Crystal & Symmetry & System & Functional & E_vac − E_CBM [eV] & experiment \\
\hline
rhombohedral Pb₄SnTe₅ (lead tin telluride) & R-3m & (11-20) surface plane, 4.5 Å film & PBEsol & 3.71 & - \\
orthorhombic Ta₂O₅ (tantalum oxide) & Cmmm & (110) surface plane, 7.3 Å film & PBE & 3.94 & Ta2O5 (phase not stated): electron affinity 3.3 eV \\